First-principles data

rhombohedral TiHf2La4O12 [R-3, rhombohedral] by PBEsol+U (remark: doubtful: it includes the strain energy of another functional's geometry) -> energy of mixing from La4Ti3O12 and La4Hf3O12 in the R-3 structure 5.411 meV/atom